Computed values

formula, system, method, lattice constant a [Å], unit-cell edge length c [Å], mean dopant-site bond length (CN = 6) [Å], atomic volume change ΔΩ/Ω_0 [%]
α-WC, "Cl on the C site, substituted fraction x = 1/18", GGA-PBEsol, 2.921, 2.848, 2.307, 1.978